Formula, Symmetry, Theory, Remark, ΔH_mix relative to BaPtAuBiSb (P21/m) and BaPtAuAsSb (P21/m) [meV atom⁻¹]
Ba2Pt2Au2BiAsSb2, Pm, rSCAN, doubtful: it includes the strain energy of another functional's geometry, 8.786